Formula  Symmetry  Case  Functional  Mean outward displacement of first-shell atoms from the defect site [Å]  Maximum displacement of a host atom from its unrelaxed position [Å]
silver copper indium sulfide (Ag2CuInS4)  No. 82  neutral vacant silver site (site 2 of 2), simulation box of 32 atoms  DFT (r2SCAN)  -0.105  0.107
TaW5Mo2 intermetallic  No. 139  neutral molybdenum-on-tungsten antisite (next to 8 W), simulation box of 32 atoms  DFT (r2SCAN)  -0.003  0.003
MnAu5Cu2 intermetallic  No. 55  neutral copper-on-gold antisite (site 3 of 3), simulation box of 32 atoms  DFT (r2SCAN)  -0.058  0.123
Br1 I2 La1  No. 11  neutral vacant lanthanum site, simulation box of 32 atoms  DFT (r2SCAN)  0.021  0.270
lanthanum gold germanide (LaAu2Ge2)  No. 129  neutral vacant lanthanum site, simulation box of 40 atoms  DFT (r2SCAN)  -0.013  0.061
Al2NP  Pmn21  neutral N vacancy, 32-atom cell  DFT (r2SCAN)  0.057  0.345
sodium magnesium bismuth oxide (Na3Mg2BiO6)  No. 12  neutral vacant magnesium site, simulation box of 36 atoms  DFT (r2SCAN)  0.182  0.204
TaCo4Ag  F-43m  neutral Ag-on-Co antisite, 24-atom cell  DFT (PBEsol)  0.089  0.126